formula & system & functional & remark & log10 of the forward rate constant in s⁻¹ at 200 °C & log10 of the forward rate constant in s⁻¹ at 300 °C & log10 of the forward rate constant in s⁻¹ at 400 °C & log10 of the reactive sticking coefficient at 300 °C, neglecting site blocking by the layer \\
\hline
dissociation of adsorbed CH₃CH₂I to adsorbed CH₃CHI and H on Ir(111) with 3.1 preadsorbed acetylacetonate ligands per nm² & 1.61 nm² cell, acac: acetylacetonate & harmonic transition-state theory on r2SCAN+rVV10//rev-vdW-DF2 & the same calculation in rev-vdW-DF2 missed its lab check on clean surfaces' barriers; the layer has a lower arrangement that the search missed; the layer rearranges into a higher form than its reference, and a lower one may exist; the search may have missed a lower arrangement of the layer & -6.6 & -3.4 & -1.2 & -16.5 \\